Computed values

At the hybrid DFT (HSE06) level, substitutional Sb on a threefold-coordinated C site with three Si neighbors near the 4H-SiC/SiO2 interface (polar faces) (1.0 Å into the 4H-SiC from its (000-1) carbon-face interface with SiO2 (interface 2)) (remark: one site in one model; one charge is only metastable; its depth differs with its charge; this method missed its lab check) shows a +2/+1 CTL referenced to the 4H-SiC VBM of -0.11 eV.